DFT results

compound & symmetry & system & theory & remark & result \\
\hline
molybdenum monophosphide & P-6m2 & Ta impurity, element-rich limits at μ_i = μ_i(pure element) or where a vacancy formation energy reaches zero, other compounds neglected & PBEsol on r2SCAN geometries & not checked against measurements & Q_int (equilibrium, Mo-rich, from the most stable site) 8.67 eV; Q_int (equilibrium, P-rich, from the most stable site) 10.19 eV \\
ZrSi2 & Cmcm & dissolved Ta, rich limits set by the pure elements or spontaneous vacancies, ignoring other compounds & optB86b-vdW on r2SCAN geometries & not checked against measurements & Q_int (equilibrium, Zr-rich, from the most stable site) 4.09 eV; Q_int (equilibrium, Si-rich, from the most stable site) 5.46 eV \\